Simulation summary

Formula	Space group	Case	Theory	Remark	Work function [eV]
rhombohedral Au6GeSr(11-20) slab	R-3m	6.9 Å film	HSE06	doubtful	4.59
monoclinic Au8Mg2Pd(001) slab	C2/m	12.4 Å film	PBEsol	-	4.85
In2LaPd	-	(001) film, about 11 Å thick, with Cd for the outermost In	r²SCAN	-	3.91
SbScSe3	-	germanium substituting for antimony in a sheet, 1 in 4	r2SCAN+rVV10	doubtful	5.88
monoclinic IrPZr2(010) slab	P21/m	3.8 Å film	LDA	-	3.45
tetragonal AgSe5Sn4(100) slab	I4/m	9.2 Å film	r²SCAN	-	4.65
tetragonal La2Sr(110) slab	I4/mmm	7.9 Å film	r2SCAN+SOC	-	2.67
monoclinic C5OTi6(010) slab	C2/m	13.6 Å film	HSE06	-	3.91
FeCoNi4	Pmm2	(110) surface, 4.0 Å film	PBEsol	-	5.13
rhombohedral Sr4Te3(10-11) slab	R-3m	11.9 Å film	HSE06	doubtful	3.05
rhombohedral LaS2Y(11-20) slab	R-3m	7.9 Å film	r²SCAN	-	2.35
hexagonal AgAl2PtTi2(11-20) slab	P-6m2	8.8 Å film	PBEsol	-	4.73
tetragonal AuHfTa(100) slab	P4/nmm	5.1 Å film	HSE06	-	3.84
InPtSr	-	(001) film, about 14 Å thick (on the ordered crystal's own axes), with Ni for the outermost Pt	HISS	-	3.37
tetragonal AlCuNiZn(110) slab	P4mm	8.2 Å film	r²SCAN	-	4.77
BiPd4Pt	-	(010) film, about 8 Å thick (on the ordered crystal's own axes), with Au for the outermost Pd	HSE06	-	4.97
PdZn5	P-62m	(10-10) surface, 16.3 Å film	HSE06	doubtful	3.94
monoclinic Nb2PdTe6	C2/m	sheet, 1 layer	optB88-vdW	-	4.89
I2OTa	-	neutral tantalum vacancy in a sheet, 32-atom cell	LDA	doubtful: a missing or small moment may come from starting with too little spin, or none	5.17
Ca2PtP	Amm2	(010) surface, 6.4 Å film	r²SCAN	-	3.57
Ca4IrCu	C2/c	(001) surface, 5.3 Å film	PBEsol	-	2.57
monoclinic Cu4Si2Y3(110) slab	C2/m	7.6 Å film	HSE06	-	3.90
RuCu2Al3	P4/mmm	(110) surface, 12.8 Å film	r2SCAN+rVV10	-	4.77
RuIr3	R-3m	(11-20) surface, 12.1 Å film	PBEsol	-	4.90